Computed values

According to ωB97X-D3(BJ), the reactant-side complex (gas-phase ligand exchange, ZrHF3 + AlH3 → ZrH2F2 + AlH2F) (singlet state) has a Zr-F distance (bond that the reaction breaks) of 1.90 Å, a Zr-F Mayer bond order (bond that the reaction breaks) of 0.94, a Al-H distance (bond that the reaction breaks) of 1.66 Å, a Al-H Mayer bond order (bond that the reaction breaks) of 0.65, a Zr-H distance (bond that the reaction forms) of 2.16 Å and a Zr-H Mayer bond order (bond that the reaction forms) of 0.29.